DFT results

Li₂TbGa (space group Fm-3m), element: Li; r2SCAN (remark: 4f moments left out); binding energy of the loosest Li atom 0.59 eV; voltage for the loosest Li atom 0.59 V; volume that the loosest Li atom takes up 6.1 Å³; change of the cell's net moment with one Li atom removed 0.00 μB